Calculated properties

bare Ru(0001) slab, reaction Ru(acac)3 → Ru(acac)2* + acac* (Ru(acac)3 = tris(acetylacetonato)ruthenium) at a full inhibitor layer of butanethiol (bound by BuSH → C4H9S* + ½ H2; 5.7 per nm²), 1.57 nm² supercell by r²SCAN+rVV10 (remark: not checked against measurements; a surface atom is drawn up, over an unknown barrier; from a constrained structure, not a true saddle) -> transition-state energy (relative to the separated reactants) 6.35 eV, activation barrier (from the adsorbed state) 7.12 eV, shift of the transition-state energy by the inhibitor (inhibited less uninhibited surface, each at its best site) 10.34 eV